The band of the C-C stretch of CH2 bonded to C and Si (mixed with the rock of CH3 bonded to C; C-C stretch of CH3 bonded to C; one mode per cell) at the reacting site after the step Si-H* + Si(nPr)(OMe)3 → Si-Si(nPr)(OMe)2* + MeOH on H-passivated Si(100)-2×1 surface made up of H–Si–Si–H dimers (1.2 nm² supercell) was studied in PBEsol (remark: the product may have lower forms), where its mean bond length ⟨r⟩ of the stretching bonds equals 1.526 angstrom.